zincblende Ge0.5Si0.5, Na-on-Si substitution (Na(Si)) | r2SCAN with HSE06 band edges | number of unpaired electrons (q = +1): 0.00 | number of unpaired electrons (q = 0): 1 | number of unpaired electrons (q = -1): 0.00 | number of unpaired electrons (q = -2): 1
triclinic CaCrO7P2 (No. 2), (1 0 1) face, terminated by a half layer of O over Cr | r2SCAN+U | height of occupied surface states above the valence-band maximum (VBM): 0.34 eV | empty surface state depth below EC: 0.59 eV | mean in-plane tensile surface stress: 0.8 N/m
carlfriesite (CaO8Te3), H interstitial (H(i)) | r2SCAN with HSE06 band edges (remark: further charges may be stable) | ε(+1/−1) − Ev: 2.65 eV | Ec − ε(+1/−1): 1.05 eV
tetragonal ordered ZnSe0.2S0.8 (No. 119), S vacancy defect (Vac(S)), 4f site at (0, 0.5, 0.65) | DD-RSH-CAM | ε(+2/0) − Ev: 1.86 eV | Ec − ε(+2/0): 1.84 eV | ε(0/−1) − Ev: 3.20 eV | Ec − ε(0/−1): 0.51 eV | ε(−1/−2) − Ev: 3.46 eV | Ec − ε(−1/−2): 0.25 eV